{"formula": "Pt₄S₃Se₄Te", "sg": "Cm", "case": "neutral Pt antisite on the S site (Pt_S) (site 3 of 3), 24-atom cell", "xc": "r2SCAN+rVV10", "mean outward shift of the defect site's first shell of neighbours [Å]": -0.054, "largest shift of a host atom [Å]": 0.187}
{"formula": "InZn₃La", "sg": "C2/m", "case": "substitutional Cd on the Zn site (Cd_Zn) (4-fold site), 1 in 18", "xc": "HSE06", "substitution energy [eV]": 0.04}
{"formula": "SnAg₄La", "sg": "F4̄3m", "case": "neutral vacancy on the Sn sublattice (V_Sn), 24-atom cell, from the pure elements", "xc": "r2SCAN", "formation energy [eV]": 0.26}
{"formula": "SnCoLi₂S₄", "sg": "Pc", "case": "substitutional Bi on the Co site (Bi_Co), 1 in 4", "xc": "PBEsol", "net spin moment of the cell [μB]": 8, "largest spin moment on one atom [μB]": 2.051}
{"formula": "Cu₈Fe(100) surface", "sg": "I4/mmm", "case": "7.6 Å film", "xc": "PBEsol+DMFT", "remark": "not the ground state", "largest lasting moment of a d shell in the paramagnet [μB]": 2.517, "largest instantaneous moment of a d shell [μB]": 2.679}
{"formula": "GaAlAg₆Mg₈", "sg": "I4/mmm", "xc": "AM05", "remark": "doubtful: it includes the strain energy of another functional's geometry", "formation energy [eV/atom]": -0.19}
{"formula": "In6GaAs2Sb5", "sg": "Cm", "case": "neutral As vacancy (next to 3 Ga and 1 In), 42-atom cell", "xc": "HSE06", "calculated gap between filled and empty levels [eV]": 0.000}
{"formula": "AlGaZr₄", "sg": "P4/mcc", "case": "neutral Zr antisite on the Al site (Zr_Al), 24-atom cell, from the pure elements", "xc": "PBEsol", "formation energy [eV]": 1.51}